Within r²SCAN+rVV10, Lu2TaReN6 [Pc] is found to have a lowest optical vibration at Γ of 61 cm⁻¹ and a highest vibration at Γ, with the longitudinal shift of 946 cm⁻¹.